[LDA] hexagonal Ca5ZnPb3 (space group P63/mcm): density of states N(E) averaged over approximately E_F ± 0.4 eV = 0.618 states/eV per atom
[HSE06] orthorhombic Ag3SiTe4 (space group Pmn21), neutral tellurium vacancy (V_{Te}) (site 2 of 3), 32-atom cell: density of states N(E) averaged over approximately E_F ± 0.4 eV = 0.384 states/eV per atom
[PET-MAD-S 1.6 (machine-learned potential)] YSI, chlorine substituting for sulfur (Cl_{S}) in a sheet, 1 in 12: energy of substitution = 0.1 eV
[MEAM (force field)] VPt7 (space group I4/mmm): lowest optical phonon frequency at Γ (imaginary shown as negative) = 87.30 cm⁻¹
[HSE06] (100)-oriented orthorhombic ScAgSe2 surface (space group P212121), 7.9 Å film: VBM depth below vacuum = 6.2 eV
[PBEsol] beta-GaSe, titanium substituting for gallium (Ti_{Ga}), 1 in 16 (remark: doubtful: it includes the strain energy of another functional's geometry): energy of substitution = 0.6 eV
[MACE-MPA-0 (machine-learned potential)] MgZn5S4Se2 (space group Cm), Cu substituting for Zn (site 4 of 5), 1 in 10: energy of substitution = 1.3 eV
[r2SCAN-L] rhombohedral Au4InP10 (space group R3m), neutral phosphorus vacancy (V_{P}) (site 3 of 4), 30-atom cell: density of states N(E) averaged over approximately E_F ± 0.4 eV = 0.262 states/eV per atom
[PBEsol] BaSrCuGe, (11-20) surface slab, about 9 Å thick (on the ordered crystal's own axes), with Li for the outermost Ba (remark: doubtful): net spin moment = 0.0 Bohr magnetons per atom
[HSE06] (110)-oriented orthorhombic Cu2HgGeSe2Te2 surface (space group Fmm2), 6.0 Å film: theoretical E_g^dir = 1.352 eV
[HISS] rhombohedral Hg2Zn3Se2Te3 (space group R3m): theoretical E_g = 1.1 eV
[optB86b-vdW] SnGeSe2 (space group P21/m), sheet, 1 layer: theoretical E_g^dir = 1.343 eV
[optPBE-vdW] Pd5Cu2Sb (space group I4/mmm) (remark: doubtful: it includes the strain energy of another functional's geometry): formation energy = -0.2 eV/atom
[r2SCAN] (11-20)-oriented rhombohedral Ti2Ir3Sn2 surface (space group R3m), 4.4 Å film: mean nearest-neighbour (NN) spacing = 2.502 Å, slab thickness between the outermost nuclei = 2.876 Å, separation of the closest pair of atoms = 2.398 Å
[PBEsol] La8Sb5S3 (space group R-3m): density of states N(E) averaged over approximately E_F ± 0.4 eV = 0.398 states/eV per atom, modulus of rigidity (Hill average) = 35.75 GPa, Hill-averaged Young's modulus = 90.85 GPa, stiffness matrix element C11 = 111.3 GPa, stiffness matrix element C12 = 35.32 GPa, stiffness matrix element C13 = 52.16 GPa
[r2SCAN] tetragonal CsV2S2O (space group P4/mmm), iron substituting for vanadium (Fe_{V}), 1 in 8: density of states N(E) averaged over approximately E_F ± 0.4 eV = 0.305 states/eV per atom, spin polarization P close to the Fermi level = -27.41 %, net spin magnetic moment per cell = 1.009 μ_B, highest spin magnetic moment among all atomic sites = 3.299 μ_B